| Formula | Space group | Theory | Result | experiment |
|---|---|---|---|---|
| alpha-tin(II) sulfide | Pnma, No. 62 | r2SCAN | formation energy -0.5 eV/atom | formation enthalpy = -100 kJ/mol (298 K) |
| CdMnO3 | Pnma, No. 62 | r2SCAN+U | current spin polarization along the optimal direction 0.0 %; maximum altermagnetic splitting ΔE_max 0.00 eV; mean altermagnetic spin-splitting energy ⟨ΔE⟩ 0.000 eV; energy gain of the most stable altermagnetic configuration over the lowest non-altermagnetic one -4.2 meV per magnetic atom | - |
| cubic Laves phase Co2Lu | - | r2SCAN | mass per unit volume 11.09 g/cc; energy above the lowest-energy combination of other phases -22 meV per atom; E_coh per atom 4.79 eV/atom; density of states at the Fermi energy 1.10 per eV per atom | - |
| Ag5Te3Tl | P21/m, No. 11 | PBE | magnetic moment per atom 0.0 μ_B/atom | - |